Simulation summary

LaCoBC (P4/nmm, No. 129) by PBEsol → elastic stiffness coefficient c13 95.42 GPa, elastic stiffness coefficient c33 216.5 GPa, elastic stiffness coefficient c44 41.86 GPa, largest atomic spin magnetic moment 0.370 μB, Poisson's ratio (Voigt–Reuss–Hill average) 0.331, longitudinal sound speed in the polycrystalline material 5.498 km/s